With DFT (PBEsol), we obtain for the (010) surface of La2WN4 [Fddd] (13.3 Å film) a CBM depth below vacuum of 2.99 eV.
With DFT (PBEsol), we obtain for BaSr2CrF8 [P-1, #2] a formation energy of -3.44 eV atom⁻¹.
Calculations on Cr2NiB2 [Immm, #71] with TM (remark: doubtful: it includes the strain energy of another functional's geometry) yield a formation energy of -0.41 eV atom⁻¹.
Calculations on Sn substituting for Mg (site 3 of 3) in Mg3NbIr4 [P4/mmm] (1 in 12) with DFT (PBEsol) yield a DOS near E_F (about ±0.4 eV) of 0.197 states/eV per atom.
With PET-MAD-S 1.6 (machine-learned potential), we obtain for BaMgAu2Al2 [P-3m1, #164] a K_0 of 66 GPa.
With DFT (PBEsol), we obtain for NiAgF2(11-20) [R-3m, #166] (film 5.8 angstroms in thickness) a largest atomic spin magnetic moment of 1.645 μB.
With r2SCAN meta-GGA, we obtain for a neutral Pd-on-Ag antisite in SrPdAg4 [F-43m, #216] (supercell size: 24 atoms, reference: pure elements) an energy of formation of -0.42 eV.
Calculations on SnTaNbO6 [Cm, #8] with MACE-MPA-0 (machine-learned potential) yield an average volume per atom of 15.3 Å³ per atom.
Calculations on Hf5Zn [Cmmm, #65] with r2SCAN meta-GGA yield a calculated bandgap energy of 0.00 eV.
With HSE06 hybrid DFT, we obtain for ScCu2Al3 [P6/mmm] a DOS near E_F (about ±0.4 eV) of 0.234 states/eV per atom, an isotropic shear modulus μ (Hill approximation) of 79.32 GPa, a modulus of elasticity (Hill average) of 190.1 GPa, an elastic tensor component C11 of 200.5 GPa, an elastic tensor component C12 of 44.59 GPa and an elastic tensor component C13 of 58.28 GPa.
With HSE06 hybrid DFT, we obtain for the (100) surface of LaPd4Sn2 [P42/mnm] (4.0 Å film) a work function of 4.36 eV.
With MACE-MPA-0 (machine-learned potential), we obtain for Ru4Co4NiRh3 [Fmm2, #42] an isotropic shear modulus μ (Hill approximation) of 126.9 GPa, a modulus of elasticity (Hill average) of 326.0 GPa, a highest Γ-point phonon frequency of the simulation cell of 223.5 cm^-1, a ΔE_mix vs. Pmm2 RuCoNi and Pmm2 RuCoRh of 3.669 meV/atom, a ν (Hill average) of 0.284 and a polycrystalline P-wave velocity of 6.257 km/s.
With r2SCAN meta-GGA, we obtain for the (10-10) surface of Zr6CuAs2 [P-62m] (19.2 Å film) a DOS near E_F (about ±0.2 eV) of 0.892 states/eV per atom.
With rev-vdW-DF2, we obtain for Hf3Zr2MnGaSb2 [Amm2, #38] a DOS near E_F (about ±0.4 eV) of 0.612 states/eV per atom, a spin polarization near the Fermi level of 15.93 % and a largest atomic spin magnetic moment of 3.443 μB.
Calculations on CeCoGe(100) [P4/nmm, #129] (film 6.1 angstroms in thickness) with DFT (PBEsol) yield an average nearest-neighbor distance of 2.470 Å, a z_max − z_min of the slab's atomic positions of 4.396 Å and a shortest nearest-neighbor distance of 2.364 Å.
With r²SCAN+rVV10, we obtain for Mg3Hg2Se5(100) [I-4m2, #119] (film 4.3 angstroms in thickness) an IP of 5.68 eV.
With DFT-LDA, we obtain for a Sb atom occupying a Te lattice site in Cd2HgSeTe2 [C2, #5] (1/8 substitution) (remark: doubtful: it includes the strain energy of another functional's geometry) a ΔE_sub of 0.94 eV.
Calculations on Pb substituting for Ni in L10 NiFe [P4/mmm] (1 in 16) with r2SCAN meta-GGA yield a DOS near E_F (about ±0.4 eV) of 0.606 states/eV per atom, a spin polarization near the Fermi level of -51.59 % and a largest atomic spin magnetic moment of 2.952 μB.
Calculations on Hf5MnRh4(110) [P4/mmm, #123] (film 9.0 angstroms in thickness) with HSEsol yield a work function of 4.05 eV.
Calculations on an As atom occupying an Al lattice site in Pt3Al [P4/mbm, #127] (1/8 substitution) with r2SCAN meta-GGA yield a cell length a of 5.490 Å, a c-axis lattice parameter of 7.886 Å, an average distance from the dopant site to its 10 nearest neighbors of 2.709 Å and a ΔV/V (per-atom volumes) of 0.736 %.
Calculations on a Mn atom occupying a Cr lattice site in ScIn2CrO6 [R3, #146] (1/4 substitution) with r2SCAN meta-GGA yield a cell length a of 5.337 Å, a c-axis lattice parameter of 14.19 Å, an average distance from the dopant site to its 6 nearest neighbors of 2.037 Å and a ΔV/V (per-atom volumes) of 0.309 %.
With HSE06 hybrid DFT, we obtain for YIrGa [Pnma, #62] a calculated bandgap energy of 0.00 eV.
Calculations on ThPt2B2C(100) [I4/mmm, #139] (film 5.7 angstroms in thickness) with SOGGA yield a work function of 4.31 eV.
Calculations on Rh4CuNiAl6 [C2/m, #12] with r2SCAN meta-GGA yield an average volume per atom of 13.0 Å³ per atom.
Calculations on the neutral O vacancy in disodium sulfite (Na2SO3) [P-3, #147] (supercell size: 36 atoms, reference: pure elements) with SevenNet-0 (machine-learned potential) yield an energy of formation of 3.76 eV.
With SOGGA, we obtain for the neutral W vacancy in W2TiMoTe8 [P1, #1] (24-atom host supercell) a DOS near E_F (about ±0.4 eV) of 0.717 states/eV per atom.
Calculations on TiZrO [P3m1, #156] with MACE-MPA-0 (machine-learned potential) yield a K_0 of 186 GPa.
With DFT (PBEsol), we obtain for the (010) surface of BiInSe3 [Pnma] (6.1 Å film) a surface energy σ of 0.43 J m-2.
With BEEF-vdW, we obtain for Ag8Ge(100) [I4/mmm, #139] (film 17.2 angstroms in thickness) (remark: doubtful: it includes the strain energy of another functional's geometry) a surface energy σ of 0.85 J m-2.
Calculations on Cd2SeS [Cmmm] with r2SCAN meta-GGA yield a calculated bandgap energy of 1.41 eV.
With PBEsol+DMFT, we obtain for MoGe5N8 [Pm, #6] (middle one of the dopant pairs) a maximum PM-phase persistent d-shell moment of 2.264 μB and a largest instantaneous d-shell magnetic moment of 2.626 μB.
With r2SCAN meta-GGA, we obtain for the neutral Ga vacancy (site 4 of 4) in Ga2AlAs2Sb [Pm, #6] (24-atom host supercell) a mean outward relaxation of the nearest neighbours around the defect of -0.195 Å and a maximum host-atom displacement of 0.364 Å.